Task: estimate the r2SCAN result for AuAlGa (space group R3̄m, No. 166) (2:2 superlattice).
Answer: DOS within ~0.4 eV of EF 0.272 states/eV per atom, G_VRH 33.06 GPa, polycrystalline Young's modulus (Hill) 90.02 GPa, orientationally averaged unscreened plasma frequency 7.983 eV, free-carrier plasma energy in the ab plane 7.974 eV and Drude ħω_p (c-axis component) 8.001 eV

Task: estimate the LDA result for CsCl-type ScCd.
Answer: DOS within ~0.4 eV of EF 0.972 states/eV per atom

Q: What does RPBE give for Mg2Cd (space group Cmcm)?
A: The DOS within ~0.4 eV of EF is 0.312 states/eV per atom.

Q: What does LDA give for ordered Zr₀.₅Ti₀.₅N (space group P4/mmm, No. 123)?
A: The DOS within ~0.4 eV of EF is 0.408 states/eV per atom and the enthalpy of mixing ΔH_mix from the Fm3̄m end members TiN and ZrN is 89.65 meV atom⁻¹.

Q: What does PBEsol give for Ti₄FeRe₃ (space group Im3̄m, No. 229)?
A: The DOS within ~0.4 eV of EF is 0.773 states/eV per atom, the G_VRH is 99.20 GPa, the polycrystalline Young's modulus (Hill) is 261.1 GPa, the highest Γ-point phonon frequency of the simulation cell is 323.5 cm^-1, the enthalpy of mixing ΔH_mix from the Pm3̄m end members TiRe and TiFe is 26.92 meV atom⁻¹ and the Poisson's ratio (Hill) is 0.316.

Task: estimate the PBEsol result for Si4Ge3C (space group P-43m).
Answer: DOS within ~0.4 eV of EF 0.106 states/eV per atom, G_VRH 64.77 GPa, polycrystalline Young's modulus (Hill) 159.6 GPa, highest Γ-point phonon frequency of the simulation cell 568.8 cm^-1, enthalpy of mixing ΔH_mix from the F4̄3m end members SiC and SiGe 257.5 meV atom⁻¹ and Poisson's ratio (Hill) 0.232

Task: estimate the rev-vdW-DF2 result for molybdenum (space group Im3̄m, No. 229).
Answer: DOS within ~0.4 eV of EF 0.652 states/eV per atom

Task: estimate the PBE result for hcp lithium.
Answer: DOS within ~0.4 eV of EF 0.468 states/eV per atom